First-principles data

Calculations on ScAl$_{3}$BN$_{5}$ (Cm, #8) with PBEsol yield a hole effective mass (harmonic mean over directions) of 1.645 m0.
Calculations on Hf$_{2}$TiSiO$_{8}$ (P2/m, #10) (at 3 GPa) with optB88-vdW yield a hole effective mass (harmonic mean over directions) of 1.798 m0.
Calculations on LiAgC2 (P-6m2) (-1.5% biaxial strain in the (0001) plane) with PBEsol yield a hole effective mass (harmonic mean over directions) of 1.246 m0, a total energy per atom referenced to zero strain of 2.317 meV per atom and an average in-plane stress (tensile positive) of -0.928 GPa.
Calculations on Si3GeC2 (Cmc21) (+0.5% uniaxial strain along [100]) with PBEsol yield a hole effective mass (harmonic mean over directions) of 0.674 m0, a total energy per atom referenced to zero strain of 0.250 meV per atom and a uniaxial stress (+ tensile, − compressive) of 1.476 GPa.
Calculations on C$_{7}$H$_{4}$I$_{2}$O (P2$_{1}$, #4) with LDA yield a hole effective mass (harmonic mean over directions) of 1.282 m0.
With r2SCAN+D3(BJ)-ATM, we obtain for CsRbNaAs (P6$_{3}$mc, #186) (at 2 GPa) (remark: doubtful) a hole effective mass (harmonic mean over directions) of 3.452 m0.
Calculations on Cs$_{2}$BaCd$_{2}$Se$_{4}$ (C2/m, #12) with PBEsol (remark: doubtful) yield a hole effective mass (harmonic mean over directions) of 1.149 m0.
With PBEsol, we obtain for ScTlSe2O8 (P-3m1) (remark: doubtful) a hole effective mass (harmonic mean over directions) of 3.568 m0.
Calculations on ordered CdGe$_{0.5}$Si$_{0.5}$N$_{2}$ (I$\bar{4}$2m, #121) (biaxially strained by -1.5% in the (001) plane) with r2SCAN yield a hole effective mass (harmonic mean over directions) of 1.359 m0, a total energy per atom referenced to zero strain of 5.228 meV per atom and an average in-plane stress (tensile positive) of -4.388 GPa.
Calculations on UCu$_{2}$P$_{2}$O$_{10}$ (C2/m, #12) with r2SCAN (remark: doubtful) yield a hole effective mass (harmonic mean over directions) of 1.779 m0.
With r2SCAN+rVV10, we obtain for Si$_{2}$H$_{2}$Cl$_{4}$ (P2$_{1}$/c, #14) (with the lattice vectors of Ge$_{2}$H$_{2}$Cl$_{4}$) (remark: doubtful) a hole effective mass (harmonic mean over directions) of 4.431 m0.
Calculations on MgC$_{2}$ (P4$_{2}$/mnm, #136) (+1.5% biaxial (110) strain at constant perpendicular cell length) with mTASK (remark: doubtful) yield a hole effective mass (harmonic mean over directions) of 1.367 m0.